Computed values

cubic Ga3AlP4 (P-43m, cubic), As atom occupying a Ga lattice site, chemically ordered alloy by HSE06 hybrid DFT => nearest-neighbor As-P distance (charge state +2) 2.34 angstrom, As off-site displacement, q = +2 0.01 angstrom, nearest-neighbor As-P distance (charge state 0) 2.49 angstrom, As off-site displacement, q = 0 0.01 angstrom